Computed values

With r2SCAN + SOC, we obtain for CrNi12Ge3 (space group P4/mmm) a Cr orbital moment for magnetization along the c axis of -0.005 μ_B and a m_orb(Cr) for M ∥ a of 0.004 μ_B.